Simulation summary

MACE-MPA-0 (machine-learned potential) run on ZnPt2Sc (I4/mmm), [100] axis strained uniaxially by -2.25% (remark: without LO-TO splitting) finished: highest phonon wavenumber at q = 0 (without LO–TO splitting) = 253 cm⁻¹
DFT-r2SCAN run on PtLaGe3 (I4mm), [001] axis strained uniaxially by +3% (remark: without LO-TO splitting) finished: highest phonon wavenumber at q = 0 (without LO–TO splitting) = 225 cm⁻¹
DFT-PBEsol run on GaSc3LaN5 (R3m) (remark: without LO-TO splitting) finished: highest phonon wavenumber at q = 0 (without LO–TO splitting) = 608 cm⁻¹
DFT-PBEsol run on CaCsBN2 (I-4m2) (remark: without LO-TO splitting) finished: highest phonon wavenumber at q = 0 (without LO–TO splitting) = 1644 cm⁻¹
r2SCAN+D4 run on BiCa3BrCl2 (P4/mmm) (remark: without LO-TO splitting) finished: highest phonon wavenumber at q = 0 (without LO–TO splitting) = 261 cm⁻¹
PBEsol+D3(BJ) run on AuNO2F6 (P2/m) (remark: without LO-TO splitting) finished: highest phonon wavenumber at q = 0 (without LO–TO splitting) = 2386 cm⁻¹
DFT-PBEsol run on TiSe (P-6m2) (remark: without LO-TO splitting) finished: highest phonon wavenumber at q = 0 (without LO–TO splitting) = 293 cm⁻¹
DFT-PBEsol run on Sn4SSe2Te (C2/m) (remark: without LO-TO splitting) finished: highest phonon wavenumber at q = 0 (without LO–TO splitting) = 169 cm⁻¹
DFT-PBEsol run on AgK3Br2 (I4/mmm) (remark: without LO-TO splitting) finished: highest phonon wavenumber at q = 0 (without LO–TO splitting) = 116 cm⁻¹
r2SCAN+D3(BJ) run on Cd3BeO4 (I-42m) (remark: without LO-TO splitting) finished: highest phonon wavenumber at q = 0 (without LO–TO splitting) = 656 cm⁻¹
PET-OMAD-S (machine-learned potential) run on Sc8Zr2ZnHg (I4/mmm), +1% uniaxial strain along [110] (remark: without LO-TO splitting) finished: highest phonon wavenumber at q = 0 (without LO–TO splitting) = 207 cm⁻¹
PET-OMAD-S (machine-learned potential) run on ScGe2 (Cmcm), [001] axis strained uniaxially by +1.2% (remark: without LO-TO splitting) finished: highest phonon wavenumber at q = 0 (without LO–TO splitting) = 266 cm⁻¹
PET-OMAD-S (machine-learned potential) run on AgLaSrSSe2 (Cmcm) (remark: without LO-TO splitting) finished: highest phonon wavenumber at q = 0 (without LO–TO splitting) = 223 cm⁻¹
HSEsol run on RhTa3 (Fm-3m) (remark: without LO-TO splitting) finished: highest phonon wavenumber at q = 0 (without LO–TO splitting) = 202 cm⁻¹
PET-MAD-S 1.6+D3(BJ) (machine-learned potential) run on Ga2CuAgTe3S (Cm), under biaxial strain of +1.5% in the (001) plane (remark: without LO-TO splitting) finished: highest phonon wavenumber at q = 0 (without LO–TO splitting) = 303 cm⁻¹
DFT-r2SCAN run on Bi3Cs3Te2SSe3 (Cm) (remark: without LO-TO splitting) finished: highest phonon wavenumber at q = 0 (without LO–TO splitting) = 209 cm⁻¹
PET-OMAD-S+D3(BJ) (machine-learned potential) run on Cd5S3Te2 (I-4m2) (remark: without LO-TO splitting) finished: highest phonon wavenumber at q = 0 (without LO–TO splitting) = 284 cm⁻¹
DFT-PBEsol run on Al2PSb (R3m), external pressure of 3 GPa (remark: without LO-TO splitting) finished: highest phonon wavenumber at q = 0 (without LO–TO splitting) = 435 cm⁻¹
DFT-HSE06 run on MoTi3C4 (R-3m) (remark: without LO-TO splitting) finished: highest phonon wavenumber at q = 0 (without LO–TO splitting) = 762 cm⁻¹
DFT-r2SCAN run on Ge5Si3 (Cm) (remark: without LO-TO splitting) finished: highest phonon wavenumber at q = 0 (without LO–TO splitting) = 410 cm⁻¹
DFT-r2SCAN run on fluorite-type PtGa2 (Fm-3m) (remark: without LO-TO splitting) finished: highest phonon wavenumber at q = 0 (without LO–TO splitting) = 167 cm⁻¹
DFT-r2SCAN run on AgIrHf2 (P4/mmm) (remark: without LO-TO splitting) finished: highest phonon wavenumber at q = 0 (without LO–TO splitting) = 176 cm⁻¹
MACE-MPA-0 (machine-learned potential) run on Ru4Sr2Ge2AsP (Amm2), under biaxial strain of -1% in the (100) plane (remark: without LO-TO splitting) finished: highest phonon wavenumber at q = 0 (without LO–TO splitting) = 328 cm⁻¹
DFT-PBEsol run on Al4NAs2P (R3m) (remark: without LO-TO splitting) finished: highest phonon wavenumber at q = 0 (without LO–TO splitting) = 667 cm⁻¹
DFT-HSE06 run on BiCu2LaO2Se2 (P4mm) (remark: without LO-TO splitting) finished: highest phonon wavenumber at q = 0 (without LO–TO splitting) = 442 cm⁻¹
MACE-MPA-0 (machine-learned potential) run on Al3Ag2Ta (P4mm) (remark: without LO-TO splitting) finished: highest phonon wavenumber at q = 0 (without LO–TO splitting) = 266 cm⁻¹
DFT-PBEsol run on PbFe2Ti (Fm-3m) (remark: without LO-TO splitting) finished: highest phonon wavenumber at q = 0 (without LO–TO splitting) = 248 cm⁻¹
MACE-MPA-0 (machine-learned potential) run on CaRuNiO6 (P312), on the lattice of BaRuNiO6 (remark: without LO-TO splitting) finished: highest phonon wavenumber at q = 0 (without LO–TO splitting) = 600 cm⁻¹
rigid-ion Morse (force field) run on ZnGeO3 (Amm2) (remark: without LO-TO splitting) finished: highest phonon wavenumber at q = 0 (without LO–TO splitting) = 924 cm⁻¹
DFT (LDA) run on ZnHgSTe (I212121) (remark: without LO-TO splitting) finished: highest phonon wavenumber at q = 0 (without LO–TO splitting) = 310 cm⁻¹
DFT-r2SCAN run on full-Heusler TaFe2Al (Fm-3m), +2.4% biaxial strain in the (110) plane (remark: without LO-TO splitting) finished: highest phonon wavenumber at q = 0 (without LO–TO splitting) = 350 cm⁻¹
DFT-HSE06 run on Al3Au2 (P-3m1) (remark: without LO-TO splitting) finished: highest phonon wavenumber at q = 0 (without LO–TO splitting) = 287 cm⁻¹